{"formula": "tetragonal CaMg2CdSe4", "sg": "I4/mmm", "xc": "DFT (LDA)", "calculated band-gap energy [eV]": 1.05}
{"formula": "tetragonal MgMo2Si2(100) slab", "sg": "P4/mbm", "case": "6.6 Å thin film", "xc": "hybrid DFT (HSE06)", "calculated band-gap energy [eV]": 0.00}